First-principles data

Compound & Symmetry & System & Theory & Remark & Substitution energy [eV] \\
\hline
tetragonal Ru$_{2}$PtNiAl$_{4}$ & P4mm, #99 & Mn dopant on a Ru site (14-fold site), 1 out of 8 & MACE-MPA-0 (machine-learned potential) & - & 0.74 \\
L12 Fe$_{3}$Ge & - & Ag dopant on a Fe site, 1 out of 24 & r²SCAN & doubtful: it includes the strain energy of another functional's geometry & 1.70 \\